Simulation summary

cubic KSrFeAmO6 (space group F-43m, No. 216) was studied in r2SCAN+U, where its μ_0M_s equals 0.70 T.
Within r2SCAN+rVV10, monoclinic C16H12CoN2O4 (space group Cc, No. 9) is found to have a μ_0M_s of 0.095 T.
orthorhombic OsOF5 (space group Pnma, No. 62) was studied in r2SCAN+rVV10, where its μ_0M_s equals 0.13 T.
orthorhombic TiTaNi (space group Fddd, No. 70) was studied in r2SCAN meta-GGA, where its μ_0M_s equals 0.055 T and its spin polarization at the Fermi level equals -10 %.
Within r2SCAN+rVV10, orthorhombic Cs2Np2Se5 (space group Cmce, No. 64) is found to have a μ_0M_s of 0.25 T and a spin polarization at the Fermi level of 100 %.
triclinic CuAm2(SO4)2(TeO3)2 (space group P-1, No. 2) was studied in r2SCAN+U, where its μ_0M_s equals 0.43 T.
As measured, MnAu4 (Ni4Mo type, I4/m) has a saturation moment per atom of 0.83 μB (extrapolated to 0 K). monoclinic MnAu4 (space group C2/m, No. 12) was studied in r2SCAN meta-GGA, where its μ_0M_s equals 0.59 T and its spin polarization at the Fermi level equals -17 %.
Pd2Au (space group Immm) was studied in r2SCAN meta-GGA, where its μ_0M_s equals 0.11 T and its spin polarization at the Fermi level equals -55 %.
Within r2SCAN+rVV10, tetragonal AgMg2GeSe4 (space group I-42m, No. 121) is found to have a μ_0M_s of 0.040 T and a spin polarization at the Fermi level of 6 %.
Within r2SCAN meta-GGA, Co4Zn3 (space group I4/mmm) is found to have a μ_0M_s of 0.93 T and a spin polarization at the Fermi level of -42 %.
monoclinic YMn4Am3O12 (space group Pm, No. 6) was studied in r2SCAN+U, where its μ_0M_s equals 0.098 T and its spin polarization at the Fermi level equals 14 %.
AgNb14O36 (space group Immm) was studied in r2SCAN meta-GGA, where its μ_0M_s equals 0.016 T and its spin polarization at the Fermi level equals -27 %.